Calculated properties

K2ThSb2 (space group P-3m1) / r2SCAN meta-GGA / hole effective mass (harmonic mean over directions): 0.487 m₀
Mg3S3Se2Zn2 (space group Cm) / BLYP (remark: doubtful) / hole effective mass (harmonic mean over directions): 0.540 m₀
ordered Mg0.75Cd0.25O (space group P-6m2) / r2SCAN-L / hole effective mass (harmonic mean over directions): 1.108 m₀
SrZrSeO6 (space group P312) / OFR2 / hole effective mass (harmonic mean over directions): 5.302 m₀
K4AgCl5 (space group R-3m) / HSE06 hybrid DFT (remark: doubtful) / hole effective mass (harmonic mean over directions): 2.361 m₀
AsBO3Sr3 (space group P63/mmc) / LMBJ (remark: doubtful) / hole effective mass (harmonic mean over directions): 1.240 m₀
NaPt2Se3 (space group R-3m) / r2SCAN meta-GGA / hole effective mass (harmonic mean over directions): 0.698 m₀
AlAuCd2Se4 (space group I-42m) / N12 / hole effective mass (harmonic mean over directions): 0.156 m₀ / Hill-averaged shear modulus G_H: 16.78 GPa / E_Hill: 45.75 GPa / single-crystal elastic constant C11: 71.43 GPa / single-crystal elastic constant C12: 48.28 GPa
F3La3SSe2 (space group R32) / DFT (PBEsol) / hole effective mass (harmonic mean over directions): 0.526 m₀ / Hill-averaged shear modulus G_H: 43.13 GPa / E_Hill: 111.6 GPa / single-crystal elastic constant C11: 175.5 GPa / single-crystal elastic constant C12: 97.64 GPa
MgZn4SeTe4 (space group Imm2) / DFT-LDA / hole effective mass (harmonic mean over directions): 0.231 m₀
Al4At4SeTe3 (space group P1) / HSE06+D3(BJ) / hole effective mass (harmonic mean over directions): 0.466 m₀ / ΔE_mix vs. C2/m AlSeAt and C2/m AlTeAt: 5.191 meV/atom
Br6In2KLu (space group R3) / r2SCAN meta-GGA (remark: doubtful) / hole effective mass (harmonic mean over directions): 3.645 m₀
ZnGeN2 (zinc germanium dinitride) (space group R-3m) / DFT (PBEsol) / hole effective mass (harmonic mean over directions): 0.620 m₀ / Hill-averaged shear modulus G_H: 101.7 GPa / E_Hill: 263.9 GPa / single-crystal elastic constant C11: 446.4 GPa / single-crystal elastic constant C12: 127.8 GPa
ordered AlSb0.75As0.25 (space group P21) / r2SCAN+D4 (remark: doubtful: the gap is so narrow that the bands may be inverted) / hole effective mass (harmonic mean over directions): 0.122 m₀
As2BaCdSr (space group Cmc21) / r2SCAN meta-GGA / hole effective mass (harmonic mean over directions): 0.293 m₀
Ag2Br6PbSn (space group Cm) / DFT-LDA / hole effective mass (harmonic mean over directions): 0.805 m₀